Computed values

With HSE06, we obtain for wurtz-kesterite Ag₂FeSiS₄ (010) (S-terminated, with AgFeS beneath, from the bulk band edges) an E_vac − E_VBM of 6.66 eV.
With HSE06, we obtain for Al2 Mg1 N4 Si1 (110) (I4̄2m, No. 121) (MgSiN₂-terminated, with N beneath, from the bulk band edges) an E_vac − E_VBM of 6.26 eV.